DFT results

Calculations on Ba2Pd2GaAl in Ibam with r²SCAN+rVV10 yield an average Bader charge of Ba of 1.04 e, an average Bader charge of Pd of -1.88 e, an average Bader charge of Ga of 0.18 e and an average Bader charge of Al of 1.50 e.
Calculations on NaInBr3 in R3 with r²SCAN+rVV10 yield an average Bader charge of Na of 0.88 e, an average Bader charge of In of 1.14 e and an average Bader charge of Br of -0.67 e.
Calculations on HfPd5 in C2/m with r2SCAN yield an average Bader charge of Hf of 1.87 e and an average Bader charge of Pd of -0.37 e.
With r2SCAN, we obtain for BaAu2AlGe in P4/nmm an average Bader charge of Ba of 1.29 e, an average Bader charge of Au of -1.43 e, an average Bader charge of Al of 1.53 e and an average Bader charge of Ge of 0.04 e.